First-principles data

Formula; Case; Theory; Remark; Energy of adsorption before the reaction step (negative if bound) [eV]; ΔE from the separated reactants to the product [eV]
(2×1) Si(100) with Cl on every dimer atom, one each; etch step (*Si)2(*SiCl)SiCl + H(g) → (*Si)2SiHCl + *SiCl• (H• breaking the Si-Si dimer bond), simulation cell with a 1.18 nm² cross-section parallel to the surface; HSE06-D3(BJ)//r2SCAN+rVV10 with a ωB97M-V cluster correction; not checked against measurements; 0.02; -1.28